Simulation summary

GGA-PBE run on TaMoIrCo5 [Amm2], (001) biaxial strain, ε = +1% finished: lattice constant a = 4.225 Å, lattice constant b = 5.309 Å, lattice constant c = 8.947 Å, density = 12.64 g/cm³, mean distance to the nearest neighbour = 2.526 Å, shortest distance from Ir to its first shell of neighbours = 2.491 Å
GGA-PBEsol run on MnFe3Ni4 [P2/m] finished: lattice constant a = 4.317 Å, lattice constant b = 2.462 Å, lattice constant c = 8.206 Å, density = 8.823 g/cm³, mean distance to the nearest neighbour = 2.461 Å, β of the conventional cell = 99.29 °